| Crystal | Symmetry | Case | Theory | Remark | Result |
|---|---|---|---|---|---|
| NaPb2Br5 | C2/c | - | r2SCAN+rVV10 | - | volume 29 Å³/atom |
| ScZr2O5Br | P21/m, monoclinic | - | r2SCAN+D4 | - | density 5.03 g/cm³; energy above competing phases 26 meV/atom |
| Pd2Bi2Sb | R3m, rhombohedral | - | r2SCAN with spin-orbit coupling | - | mean spin splitting at the Fermi level in r2SCAN 189 meV |
| NaZrS2 | R-3m, rhombohedral | - | r2SCAN, from the optical spectrum | - | plasma energy of the free electrons 3.92 eV |
| TlBH4 (thallium borohydride) | P63mc, hexagonal | - | DFT-r2SCAN | - | formation energy -0.1 eV/atom |
| Y4C7 | P21/c | - | DFT-r2SCAN | - | width of the hyperbolic range of photon energy 0.00 eV; chroma C* 3; lightness L* 68; redness a* -1; yellowness b* 3; share of sunlight that a flat surface absorbs 64 % |
| BiInTeSe2 | P3m1, trigonal | - | HSE06+D3 | - | calculated band gap 0.5 eV |
| tetradymite-type Bi2Te2Se | R-3m | - | r2SCAN+rVV10 | - | exfoliation energy 18.3 meV/Å² |
| Cs2AgAuBr6 | I4/mmm, tetragonal | - | r2SCAN+rVV10 | - | mean electron effective mass 0.37 m_e |
| LiMgN (lithium magnesium nitride) | F-43m, cubic | - | DFT-r2SCAN | - | electronic permittivity 4.55; lowest optical vibration 450 cm⁻¹; highest vibration at Γ, with the longitudinal shift 661 cm⁻¹; polar coupling factor 1/ε∞ − 1/ε0 0.116 |
| LaRhGe | P213 | - | DFT-r2SCAN | - | formation energy -1.0 eV/atom |
| Chevrel phase LiMo6Se8 | - | - | DFT-r2SCAN | the magnetic order is undecided | net magnetic moment 0.0 μB/atom |
| PbNi3O6 | R3, rhombohedral | - | r2SCAN+U | - | density-of-states mass of the electrons 2.59 mₑ; electrons' least distance to the next band, among the states near their edge 0.70 eV; electron mass in the lightest direction 0.90 mₑ; electron mass in the heaviest direction 1.50 mₑ; electrons' distance to the next band at their edge 0.97 eV; density-of-states mass of the holes 6.65 mₑ |
| RbSn2Cl5 | I4/mcm | - | DFT-HSE06 | - | calculated band gap 3.8 eV |
| Ru3Rh4P4 | P-6m2 | - | DFT-r2SCAN | - | volume 13 Å³/atom |
| Y2Te5O13 | P-1, triclinic | - | r2SCAN+rVV10 | - | volume 15 Å³/atom |
| hafnium lead carbide MAX phase | - | - | DFT-r2SCAN | - | net magnetic moment 0.0 μB/atom |
| LiVO3 (lithium metavanadate) | R3c, rhombohedral | gap: own, wavelength: 589, thickness: 500 | r2SCAN with independent particles and r2SCAN's gap, where absorption reaches 1 per μm | by direct transitions alone, 0.29 eV above the indirect gap | photon energy at which absorption reaches 1 per μm 3.00 eV |
| Rh2BeP2 | P42/nmc, tetragonal | - | DFT-r2SCAN | - | calculated band gap 0.0 eV |
| BiSbO2I2 | P4mm, tetragonal | - | DFT-HSE06 | - | calculated band gap 1.9 eV |
| ordered CdSn0.5Si0.5As2 | I-4, tetragonal | - | DFT-HSE06 | - | calculated band gap 0.9 eV |
| ScCl (scandium monochloride) | R-3m, rhombohedral | - | r2SCAN+rVV10 | the magnetic order is undecided | largest atomic moment 0.39 μB; magnetisation 0.22 T; size of the spin polarisation at Fermi level 76 %; lead of parallel spins over the best other order 0.0 meV per magnetic atom |
| Nb4BAs3 | R3m, rhombohedral | - | anisotropic Eliashberg theory in PBEsol | - | superconducting temperature by anisotropic Eliashberg theory 0.0 K |
| rock-salt ScS | Fm-3m | compare: structure | PBEsol against the same structure | - | energy in PBEsol above the lower structure in its try's report 19 meV per atom |